Calculated properties

Compound	Symmetry	System	Theory	Remark	Result
β-trisilicon tetranitride	-	P–vacancy defect pair (P_Si–V_N), energetically preferred configuration in each charge state	r²SCAN	not checked against measurements	relaxation volume (charge -3, Fermi level at the valence band top) 9.1 Å³; relaxation volume (charge -3, Fermi level at the conduction band bottom) 2.2 Å³
densified amorphous SiO2	-	one N2 molecule, at one cell's bottleneck, in a ring of 7 Si and 7 O atoms, centred 1.85 Å from the nearest atom of the undisturbed glass, closest contact N to O 2.38 Å	r2SCAN+rVV10	the glass is a bond-switching model	length of the hop over the barrier 7.2 Å; largest net move of an atom of the glass in the hop over the barrier 0.3 Å; barrier of that single hop from its shallower side (at coarser settings) 2.07 eV; barrier of that single hop from its deeper side (at coarser settings) 2.11 eV
2×1 reconstruction of Si(100) with one H at each end of every dimer	-	ordered monolayer of the alkyne C12H5F17 (Si-H* + R-C≡CH → Si-CH=CHR*, R = 1H,1H,2H,2H-perfluorodecyl), 3.38 molecules/nm², 2 per cell	BEEF-vdW on rev-vdW-DF2 geometries	this kind of calculation missed its lab check; such changes were mostly too negative	change in work function on coating (the step in the vacuum level, with no band bending) 0.83 eV
the gas-phase dissociative ionization e⁻ + AlH2(iPr) → AlH(iPr) + H⁺ + 2 e⁻	-	-	ωB97M-V//ωB97X-D3(BJ)	not checked against measurements	thermochemical threshold energy at 0 K 17.08 eV
amorphous HfO2 on an amorphous Al2O3 substrate	-	Hf atom (bonded to 6 O at 1.93 to 2.79 Å; 2.5 Å from the defect's centre; 1.1 Å into the amorphous HfO2 from the interface) at an O vacancy (charge +2; 1.0 Å into the amorphous Al2O3 from the interface) in a stack	r2SCAN ΔSCF on HSE06 geometries	atoms' shifts narrowly missed their lab check; one small model of the interface; includes a wider rearrangement of the stack; the frozen core made Hf's shifts 21% too large in test molecules	core-level Hf 4f binding-energy shift (relative to the same atom without the defect) 0.39 eV
Y3Cu4Sn4	Immm	r2SCAN-relaxed structure, a < b < c	r²SCAN	-	ballistic conductance per area (across the (111) plane) 0.258 ×10¹⁵ S/m²
polar orthorhombic (Pca21) HfO2 with Mg on 3.12% of the cation sites and compensating vacancies on 1.56% of the O sites	-	clamped to the polar phase's (001) plane at 0% biaxial strain, in its own lowest orientation, one quasi-random Hf31MgO63 cell	LDA	not checked against measurements	energy relative to the polar Pca21 film 0.0 meV per formula unit
intermediate of the aqueous Si(OSiH3)(OH)2-OSiH3 + OH⁻ reaction (Si–O cleavage, SiO2 cluster model)	-	3 further explicit waters, etchant at 1 mol/L, associative path; at this point: adduct	ωB97M-V/SMD//B3LYP-D4	-	Si-O Wiberg bond order (bond to the leaving group) 0.51; intrinsic atomic orbital charge on the central Si 1.85 e; intrinsic atomic orbital charge on the leaving O -1.02 e
amorphous ternary oxide containing indium and gallium in a mole ratio of 3 to 1	-	In atom (bonded to 6 O; 2.59 Å from the defect) at interstitial H (charge -1; as a hydroxyl; nearest metals Ga at 2.5 Å, Ga at 2.5 Å, In at 2.5 Å, In at 2.6 Å and In at 2.7 Å)	r²SCAN	such values missed their lab check, which had only other elements; a learned potential made the glass; metals trap two of the electrons, and in HSE06 such forms are almost never as stable as charge +1	quadrupole coupling C_Q of ¹¹⁵In -198 MHz; field-gradient asymmetry η 0.88
single Ir adatom on fcc Co(111)	-	-	transition-state theory on RPBE	the same calculation in r2SCAN+rVV10 missed its lab check on barriers	rate per path of hopping in the easiest direction (25 °C) 4.7e+09 s⁻¹; rate per path of hopping in the easiest direction (100 °C) 1.6e+10 s⁻¹; rate per path of hopping in the easiest direction (250 °C) 6.2e+10 s⁻¹
Ag interstitial in a-As2Se3	-	charge state 0, averaged over the lowest-energy site in each cell	r²SCAN	this method missed its lab check; a learned potential made the glass; charge or spin leaves the guest in some cells; the guest binds to a flaw of the glass in some cells	distance from Ag to its nearest atom 2.58 Å
amorphous phase of In-Ga-Zn-O with 3:1:1 cation stoichiometry	-	O atom (bonded to 1 In, 1 Ga and 2 Zn; 2.54 Å from the defect) at an O vacancy holding one H (charge +1; as H on metal; the missing O was bonded to 1 In and 3 Zn; nearest metals Zn at 2.0 Å, Zn at 2.1 Å, Zn at 2.4 Å, In at 2.5 Å and In at 3.0 Å)	r²SCAN	not checked against measurements; a learned potential made the glass; without the cell's charged background, about 0.2 eV higher per unit of positive charge; with the core hole its sign may differ	initial-state O 1s binding-energy shift (relative to its element's mean in the defect-free film) 0.12 eV; initial-state O 1s binding-energy shift (relative to the same atom without the defect) 0.34 eV
an extra Cu atom in amorphous TiO2	-	charge +1, mean over cells	r²SCAN	a learned potential made the glass	Bader charge of Cu (at the start of migration) 0.87 e; net spin moment (at the start of migration) 0 μB; distance from Cu to its nearest atom (at the start of migration) 1.90 Å; strain energy of the glass (at the start of migration) 0.52 eV
gas-phase dissociative electron attachment e⁻ + VO(OMe)2 → V(OMe)2⁻ + O	-	-	ωB97M-V//ωB97X-D3(BJ)	not checked against measurements; unsure, as CCSD(T) disagrees	thermochemical threshold energy at 0 K 5.36 eV
the gas-phase reaction CH3CH2NHCH3 → CH3NH2 + C2H4	-	-	CCSD(T)//PBE0-D3(BJ)	not checked against measurements	reaction enthalpy at 298 K 76.1 kJ/mol
clean amorphous InGaZnO4 surface	-	Si atom (in C6H15O3Si; bonded to 3 O, and to O of the surface) of reacted Si(OEt)4 (split into C6H15O3Si (on O and Zn) and C2H5O (on Zn)), at a coverage of 0.86/nm²	PBEsol ΔSCF on r2SCAN+rVV10 geometries	its lab check passed, but had no case like this; one small patch, and a learned potential made the glass; other products may be lower	core-level Si 2p3/2 binding energy (from the vacuum level of the adsorbate-free surface, calibrated to one measured line) 107.98 eV
Cl⁻ production by DEA to gas-phase SiClBr2I with SiBr2I as the neutral fragment	-	-	B2GP-PLYP-D3(BJ)//ωB97X-D3(BJ)	not checked against measurements	thermochemical threshold energy at 0 K 0.84 eV
gas-phase reaction B(OtBu)3 + NH3 → B(NH2)(OtBu)2 + tBuOH	-	-	r2SCAN-D4//PBE0-D3(BJ)	not checked against measurements; the barrier from the reactants' complex may be much higher	activation enthalpy at 298 K (one step, from separated reactants) 105.1 kJ/mol
bond cleavage in CH3C(CH2)NH2* yielding CH2C(CH2)NH2* and H* on the Mo/N-terminated (001) facet of β-phase Mo2N	-	-	harmonic transition-state theory on RPBE//rev-vdW-DF2	-	log10 of the forward rate constant in s⁻¹ (200 °C) 7.4; log10 of the forward rate constant in s⁻¹ (300 °C) 8.4; log10 of the forward rate constant in s⁻¹ (400 °C) 9.1; log10 of the reaction probability per collision from the gas (300 °C) -3.8
hydroxylated bixbyite In2O3(111), with 3.4 bridging OH per nm², after adsorbing 1.1 HF per nm²	-	1.78 nm² cell	HSE06//r2SCAN+rVV10	a rebuilt layer, which a real surface needn't reach	shift of the vacuum level from the unmodified surface (against the potential deep in the slab) 0.65 eV
reaction TiCp2* → Ti(Cp)* + (Cp)* on Al-terminated Al3Ti(110)	-	-	rev-vdW-DF2	this method puts whole depositions too far uphill; a bond is so stretched that an adsorbate may be little more than its pieces	reaction energy (each species adsorbed separately) -0.44 eV
the 180° domain wall on (21-30) in wurtzite Ga0.870Sc0.130N	-	an IDB* with a kink every 2½ cells, whose step moves those kinks, one random arrangement of 216 sites	PBEsol on r2SCAN+rVV10 geometries	not checked against measurements	wall energy 286 mJ/m²
amorphous ternary oxide containing indium and gallium in a mole ratio of 1 to 5	-	Ga atom (neighbours O at 1.85, 1.89, 1.92, 1.97 and 2.11 Å; nearest metal Ga at 2.91 Å; 4.99 Å from the defect) at an O vacancy (charge +1; the missing O was bonded to 1 In and 3 Ga; nearest metals Ga at 1.9 Å, Ga at 2.2 Å, Ga at 2.3 Å, In at 2.5 Å and Ga at 3.4 Å)	r²SCAN	a learned potential made the glass; this form is never the stable one in HSE06	net s spin on the atom (in its PAW sphere) 0.006 electrons; net p spin on the atom (in its PAW sphere) 0.004 electrons; net d spin on the atom (in its PAW sphere) 0.001 electrons
amorphous HfO2 with 6.7 OH/nm²	-	reaction O-H* + MoCl5 → O-MoCl4* + HCl at a full inhibitor layer of (dimethylamino)trimethylsilane (bound by SiMe3(NMe2) + H* → SiC3H9* + C2H7N; 2.5 per nm²), lateral cell area 1.19 nm², under 10 Pa of gas	transition-state theory on optB88-vdW//r2SCAN+rVV10	not checked against measurements; a product has no bond to the surface, and might desorb; a surface atom is drawn up, over an unknown barrier; from a constrained structure, not a true saddle; one patch of a glass that a learned potential made; the separated products may be too high; with estimated vibrations	log10 of the net rate per site in s⁻¹, ignoring competing reactions (250 °C) -0.4; log10 of the net rate per site in s⁻¹, ignoring competing reactions (400 °C) -0.7; log10 of the net rate per site in s⁻¹, ignoring competing reactions (550 °C) -1.0
amorphous In-Ga-Zn oxide (In:Ga:Zn = 4:2:3)	-	In atom (neighbours O at 2.08, 2.12, 2.13, 2.24 and 2.25 Å; nearest metal Ga at 3.19 Å; 2.34 Å from the defect) at an O vacancy (charge +2; the missing O was bonded to 2 In and 1 Ga; nearest metals In at 2.3 Å, In at 2.3 Å, Ga at 2.4 Å, Zn at 2.6 Å and Zn at 3.4 Å)	LAK ΔSCF on r2SCAN geometries	not checked against measurements; a learned potential made the glass; without the cell's charged background, about 0.2 eV higher per unit of positive charge	core-level In 3d binding-energy shift (relative to its element's mean in the defect-free film) 0.65 eV
4H-carborundum	P63mc	N at an interstitial site (N_i), 4H, q = -1	r²SCAN	-	Bader charge of C (one atom 3.3 Å from the defect's centre) -2.73 e; Bader charge of Si (one atom 3.3 Å from the defect's centre) 2.72 e; Bader charge of Si (one atom 3.6 Å from the defect's centre) 2.77 e; Bader charge of C (mean over 2 atoms 3.8 Å from the defect's centre) -2.76 e
nickel monosilicide	Pnma	random substitution of silicon by germanium, concentration 6% on the silicon sublattice, 3.1 per 100 sites overall, frozen ions, orientationally averaged	PBEsol + Kubo-Greenwood	not checked against measurements; the extrapolation to zero broadening is over 20% unsure; unreliable and perhaps mostly an artifact, as the method gives even the perfect crystal a sizable resistivity	residual resistivity 2.2 μΩ cm; residual resistivity per defect concentration 0.70 μΩ cm per % of sites
wurtzite AlN with Lu on 50% of the cation sites	-	stress-free, one quasi-random Al24Lu24N48 cell	HSE06	not checked against measurements	lattice constant a 3.461 Å; lattice constant c 5.093 Å
single adatom of Ru on the Cu(100) substrate capped with one pseudomorphic Ni layer	-	-	PBEsol	the adatom is metastable, as it's lower once it enters or rearranges the surface; the added element's arrangement is assumed	energy change on exchange with a surface atom -0.075 eV
the reaction H2* + F* → HF* + H* on Si-terminated hexagonal MoSi2(10-11)	-	-	rev-vdW-DF2	this method missed its lab check; DFT didn't follow the whole path	activation barrier from the separately adsorbed reactants 1.33 eV
wurtzite GaN	P63mc	Mg on Ga's site next to O on N's site, charge 0, atom: N with 3 Ga at 1.91 to 1.92 Å and 1 Mg at 2.01 Å, 2.0 Å from the defect	r²SCAN	-	Bader charge of N (ground state) -1.73 e; change in the Bader charge of N (from the perfect crystal) -0.12 e
one Sb atom on suspended graphene with a V2 defect whose 4 dangling-bond atoms are exchanged alternately for N and O	-	-	r2SCAN+rVV10	not checked against measurements	barrier to pass through the sheet from where it lands 2.36 eV